First-principles data

When CsGaSb2 (space group C2/c) is calculated with r2SCAN+rVV10, the ⟨q_Bader⟩(Cs) is 0.73 e, the ⟨q_Bader⟩(Ga) is 0.21 e and the ⟨q_Bader⟩(Sb) is -0.47 e.

When PbAcAg2F8 (space group P-1) is calculated with r2SCAN, the ⟨q_Bader⟩(Ag) is 1.05 e, the ⟨q_Bader⟩(Pb) is 1.64 e, the ⟨q_Bader⟩(Ac) is 2.49 e and the ⟨q_Bader⟩(F) is -0.78 e.

We ran r2SCAN on BaSr2Ag (space group Cmcm) and found that its ⟨q_Bader⟩(Ba) is 0.76 e, its ⟨q_Bader⟩(Sr) is 0.68 e and its ⟨q_Bader⟩(Ag) is -2.12 e.

We ran r2SCAN on YBiRuO6 (space group P-31c) and found that its ⟨q_Bader⟩(Y) is 2.25 e, its ⟨q_Bader⟩(Bi) is 2.18 e, its ⟨q_Bader⟩(Ru) is 2.16 e and its ⟨q_Bader⟩(O) is -1.10 e.

We ran r2SCAN on TiCuGeSi (space group P4/nmm) and found that its ⟨q_Bader⟩(Ti) is 1.32 e, its ⟨q_Bader⟩(Cu) is -0.14 e, its ⟨q_Bader⟩(Ge) is -0.66 e and its ⟨q_Bader⟩(Si) is -0.52 e.

We ran r2SCAN+rVV10 on C8H6BrN3O (space group P-1) and found that its ⟨q_Bader⟩(C) is 0.14 e, its ⟨q_Bader⟩(H) is 0.10 e, its ⟨q_Bader⟩(O) is -1.18 e, its ⟨q_Bader⟩(N) is -0.16 e and its ⟨q_Bader⟩(Br) is -0.07 e.

We ran r2SCAN on La3Ge2Si2 (space group C2/m) and found that its ⟨q_Bader⟩(La) is 1.37 e, its ⟨q_Bader⟩(Ge) is -1.32 e and its ⟨q_Bader⟩(Si) is -0.74 e.

When NbMnNi4 (space group C2/m) is calculated with r2SCAN, the ⟨q_Bader⟩(Nb) is 1.18 e, the ⟨q_Bader⟩(Mn) is 0.55 e and the ⟨q_Bader⟩(Ni) is -0.43 e.

We ran r2SCAN on ScAu6In (space group C2/m) and found that its ⟨q_Bader⟩(Sc) is 1.72 e, its ⟨q_Bader⟩(Au) is -0.44 e and its ⟨q_Bader⟩(In) is 0.89 e.

We ran r2SCAN on LaZnGa6 (space group P4/mmm) and found that its ⟨q_Bader⟩(La) is 1.49 e, its ⟨q_Bader⟩(Zn) is -0.14 e and its ⟨q_Bader⟩(Ga) is -0.22 e.

When HgZrF5 (space group P2_1/c) is calculated with r2SCAN, the ⟨q_Bader⟩(Hg) is 0.79 e, the ⟨q_Bader⟩(Zr) is 2.91 e and the ⟨q_Bader⟩(F) is -0.74 e.

We ran r2SCAN on K2TiSi3O9 (space group P6_3/m) and found that its ⟨q_Bader⟩(K) is 0.88 e, its ⟨q_Bader⟩(Ti) is 2.47 e, its ⟨q_Bader⟩(Si) is 3.32 e and its ⟨q_Bader⟩(O) is -1.58 e.

We ran r2SCAN on K3EuF7 (space group Cm) and found that its ⟨q_Bader⟩(K) is 0.90 e, its ⟨q_Bader⟩(Eu) is 2.46 e and its ⟨q_Bader⟩(F) is -0.74 e.

We ran r2SCAN on ScHfGa2 (space group P4/mmm) and found that its ⟨q_Bader⟩(Sc) is 1.30 e, its ⟨q_Bader⟩(Hf) is 0.96 e and its ⟨q_Bader⟩(Ga) is -1.13 e.

We ran r2SCAN on CuPdPtSe4 (space group Imma) and found that its ⟨q_Bader⟩(Cu) is 0.44 e, its ⟨q_Bader⟩(Pd) is 0.32 e, its ⟨q_Bader⟩(Pt) is 0.21 e and its ⟨q_Bader⟩(Se) is -0.24 e.

When alpha-K3NiO2 is calculated with r2SCAN, the ⟨q_Bader⟩(K) is 0.79 e, the ⟨q_Bader⟩(Ni) is 0.28 e and the ⟨q_Bader⟩(O) is -1.32 e.